First-principles data

| Formula | System | Functional | Remark | Binding energy of F relative to an interstitial F 4.7 Å into the amorphous Si3N4, E_F at the valence-band maximum of GaN (positive = bound) [eV] | F dissociation energy to an interstitial site 4.7 Å into a-Si3N4, midgap E_F of GaN (positive if bound) [eV] | Energy gained by binding F, relative to interstitial F 4.7 Å into a-Si3N4, for E_F at the GaN conduction-band edge [eV] |
|---|---|---|---|---|---|---|
| nitrogen dangling bond with two Si neighbours and one Ga neighbour plus an added F atom, near the interface of Si3N4 grown on the polar faces of GaN | 1.1 Å into the amorphous Si3N4 from interface 1, the Ga face, (0001), of GaN against Si3N4 | r2SCAN meta-GGA | one site in one model; the site was built around H, so may be tight; a lower structure may be missing; the passivant doesn't stay bonded at the defect; the defect moves or rebonds away from this site; not checked against measurements | -1.17 | -0.71 | -0.71 |